Computed values

| Formula | Space group | System | Theory | Result |
|---|---|---|---|---|
| tantalum tungsten molybdenum phosphide (TaWMo$_{2}$P$_{4}$) | #25 | +1.6% (001) biaxial strain, out-of-plane dimension fixed | RPBE | electronic density of states near the Fermi level (within about 0.2 eV) 0.405 states/eV per atom; total energy per atom referenced to zero strain 12.52 meV atom⁻¹; mean biaxial stress (tension positive) 7.923 GPa |
| lithium niobium oxide (Li$_{4}$NbO$_{4}$) | #87 | +3% uniaxial strain parallel to [100] | PET-MAD-S 1.6 (machine-learned potential) | total energy per atom referenced to zero strain 2.298 meV atom⁻¹; uniaxial stress (+ tensile, − compressive) 2.477 GPa |
| NbHf$_{2}$C$_{2}$N | #156 | - | DFT (PBEsol) | density 11.67 g/cm3; mean nearest-neighbor separation 2.240 angstrom; a 3.204 angstrom; c lattice constant 7.809 angstrom; mean bond length between the Nb site and its 6 nearest neighbours 2.239 angstrom |
| hafnium platinum sulfide (HfPtS$_{4}$) | #10 | - | PBE+D3(BJ) | reciprocal of the direction-averaged inverse hole effective mass 0.578 m₀ |
| MoSSe | P-6m2 | - | r2SCAN+rVV10 | electron effective mass m* 0.59 m₀ |
| HfZr2TiO8 | Cmm2 | +1.6% biaxial strain in the (001) plane | DFT (PBE) | maximum first-shell Hf–neighbour separation r$_{max}$ 2.142 angstrom; ε$_{zz}$ (z normal to the (001) plane) -0.922 % |
| MgHgCl$_{2}$Br$_{2}$ | #8 | - | PBE+D3(BJ) | V/N 26.3 Å³/atom |
| Pd-In compound Pd$_{2}$In | #194 | - | PET-MAD-S 1.6 (machine-learned potential) | elastic tensor component C$_{44}$ 18.84 GPa; Poisson's ratio (Hill) 0.388; aggregate compressional wave velocity V$_{P}$ 3.984 km s⁻¹; v$_{t}$ (polycrystal) 1.703 km s⁻¹; Debye temperature from elastic constants 224.0 K |